HgTe (F4̄3m, #216) by MACE-MPA-0 (machine-learned potential) -> energy of formation -0.19 eV per atom [observed: formation enthalpy -7.6 kcal/mol (298 K)]
ZrTi₃Si₄ (Pmm2, #25) by LDA (remark: doubtful: it includes the strain energy of another functional's geometry) -> energy of formation -0.61 eV per atom
fluorite HfO₂ by SevenNet-0 (machine-learned potential) -> energy of formation -3.51 eV per atom [observed: HfO2 (phase not stated): formation enthalpy -266 kcal/mol (298 K)]
CaSrTi₂O₆ (P4/mmm, #123) by SevenNet-0 (machine-learned potential) -> energy of formation -3.15 eV per atom
GeSiCSn (P3m1, #156) by PET-OMat-S (machine-learned potential) -> energy of formation 0.41 eV per atom
MoV₃O₈ (Cm, #8) by vdW-DF-C09 -> energy of formation -2.57 eV per atom
SnSiSe₄ (Cmmm, #65) by PBE -> energy of formation -0.08 eV per atom
Ti3VO8 (Cm) by LDA (remark: doubtful: it includes the strain energy of another functional's geometry) -> energy of formation -3.30 eV per atom